Computed values

- orthorhombic Fr2PdP2 (Cmcm): r2SCAN+rVV10 distance to the next valence band 0.00 eV
- tetragonal CsPb2Cl5: r2SCAN+rVV10 field gradient Vzz (Cs) 0.147 ×10²¹ V/m², field gradient's asymmetry (Cs) 0.00, quadrupole coupling size (Cs) 0.012 MHz, highest NQR line (Cs) 0.003 MHz, field gradient Vzz (Pb) 14.6 ×10²¹ V/m², field gradient's asymmetry (Pb) 0.90